Calculated properties

MgSO4 (magnesium sulphate) (space group I4_1/amd, #141) was studied in LAK (remark: doubtful: it includes the strain energy of another functional's geometry), where its E_form equals -2.14 eV atom⁻¹. Experiment gives MgSO4 (orthorhombic) a formation enthalpy of -1278.2 kJ/mol (298 K).

Within HSE, yttrium ruthenium oxide (Y5Ru2O12) (space group C2/m, #12) (remark: doubtful: it includes the strain energy of another functional's geometry) is found to have an E_form of -2.88 eV atom⁻¹.

Within r2SCAN+D3(BJ), an isolated sheet of SnGeSe4 (space group P2_1/m, #11) (1 layer) is found to have an E_form of -0.22 eV atom⁻¹.

Within r2SCAN+D3(BJ), Sn3S4Se2 (space group C2/m, #12) is found to have an E_form of -0.53 eV atom⁻¹.

Within GGA-PBEsol, Li2HfCl6 (lithium hexachlorohafnate) (space group R-3, #148) (remark: doubtful: it includes the strain energy of another functional's geometry) is found to have an E_form of -1.91 eV atom⁻¹.

MnRuCoSn (space group F-43m) was studied in DFT-LDA (remark: doubtful: it includes the strain energy of another functional's geometry), where its E_form equals 0.04 eV atom⁻¹.

RuCoCu4Au3 (space group Imm2) was studied in PET-OMat-S (machine-learned potential), where its E_form equals 0.16 eV atom⁻¹.

Within GGA-PBEsol, La2BiSbO8 (space group C2, #5) is found to have an E_form of -2.26 eV atom⁻¹.

Within PET-OMAD-S (machine-learned potential), titanium tin antimonide (Ti6SnSb2) (space group P-62m, #189) is found to have an E_form of -0.44 eV atom⁻¹.

intermetallic PdAu3Al (space group C2/m, #12) was studied in r²SCAN, where its E_form equals -0.33 eV atom⁻¹.

strontium calcium yttrium oxide (SrCaY4O8) (space group Amm2, #38) was studied in r²SCAN, where its E_form equals -3.66 eV atom⁻¹.

cubic titanium(IV) sulfide (space group Fd-3m, #227) was studied in WC (remark: doubtful: it includes the strain energy of another functional's geometry), where its E_form equals -1.34 eV atom⁻¹. In the lab, TiS2 (A (low-temperature solid), P-3m1) shows a formation enthalpy of -407.1 kJ/mol (298 K).

andalusite (Al2SiO5) was studied in TPSS (remark: doubtful: it includes the strain energy of another functional's geometry), where its E_form equals -3.04 eV atom⁻¹. Experiment gives Al2SiO5 (Pnnm) a formation enthalpy of -2587.5 kJ/mol (andalusite, 298.15 K).

intermetallic Y2Pt3Cu (space group P6_3/mmc, #194) was studied in HSE (remark: doubtful: it includes the strain energy of another functional's geometry), where its E_form equals -1.10 eV atom⁻¹.

Within DFT-LDA, hafnium tungsten oxide (HfWO4) (space group I4_1md, #109) (remark: doubtful: it includes the strain energy of another functional's geometry) is found to have an E_form of -2.99 eV atom⁻¹.

Sr3Al3SiGeNbO14 (space group P3, #143) was studied in MS2 (remark: doubtful: it includes the strain energy of another functional's geometry), where its E_form equals -2.90 eV atom⁻¹.

Within MACE-MPA-0 (machine-learned potential), yttrium germanide (Y5Ge6) (space group Cmmm, #65) is found to have an E_form of -0.80 eV atom⁻¹.

Within SOGGA11, Cu2In3Ga3P4S4 (space group I222, #23) is found to have an E_form of -0.32 eV atom⁻¹.

Li4Sr4BiSb3 (space group I4mm) was studied in HSE, where its E_form equals -1.05 eV atom⁻¹.

niobium nickel silicide (NbNiSi) (space group Pnma, #62) was studied in GGA-PBEsol, where its E_form equals -0.80 eV atom⁻¹.

Within SevenNet-l3i5 (machine-learned potential), Fe2Pt3Ni (space group P4/mmm) is found to have an E_form of -0.14 eV atom⁻¹.

calcium platinum germanide (CaPtGe) (space group P2_13, #198) was studied in PET-OMat-S (machine-learned potential), where its E_form equals -0.82 eV atom⁻¹.

marcasite iron disulphide (space group Pnnm, #58) was studied in r²SCAN, where its E_form equals -0.54 eV atom⁻¹. In the lab, it shows a formation enthalpy of -169.45 kJ/mol (marcasite, 298.15 K).

An isolated sheet of Hf5S8Se2 (space group C2/m, #12) (1 layer) was studied in r2SCAN+D3(BJ), where its E_form equals -1.74 eV atom⁻¹.